monoclinic WNbCr2O8 (Cm, monoclinic) was studied in r²SCAN, where its largest atomic moment equals 2.35 μB.
monoclinic CrMgO2 (P2/c, monoclinic) was studied in PBE, where its density equals 4.32 g/cm³, its energy above competing phases equals 189 meV/atom and its cohesive energy equals 4.97 eV/atom.
Within r2SCAN+rVV10, ZnGa2GeN4 (I-4) is found to have a net magnetic moment of 0.0 μB/atom.
Within r2SCAN+rVV10, RbAlTiO4 (P21/m) is found to have a volume of 14 Å³/atom.